Calculated properties

r2SCAN+rVV10//rev-vdW-DF2 predicts that HCOOH* → HCO* + OH* on CH2CHCH2-precovered Ru(0001) (2.9 CH2CHCH2/nm²) (1.02 nm² cell) (remark: the same calculation in rev-vdW-DF2 missed its lab check on clean surfaces' barriers) has an activation barrier relative to the adsorbed reactant of 0.14 eV and a difference in gas-referenced transition-state energy between the covered and clean surfaces (covered − clean) of -0.04 eV.
RPBE//rev-vdW-DF2 predicts that the reaction Mo((CH3)3CN)2(N(CH3)2)2* → Mo((CH3)3CN)2(CH3NCH2)(N(CH3)2)* + H* on Mo(321) precovered with 3.0 N(CH3)2 per nm² (1.67 nm² cell) (remark: the program warned about an electronic state; an adsorbed state may be short-lived; further bonds break past the saddle; the reactant is unbound in this method, so this means little) has an activation barrier relative to the adsorbed reactant of 7.12 eV.